Calculated properties

compound  space group  case  method  density of electronic states g(E) within roughly 0.2 eV on either side of the Fermi level [states/eV per atom]
BaSrGe3  Cmcm  (001) surface, 4.2 Å film  HSE06  0.456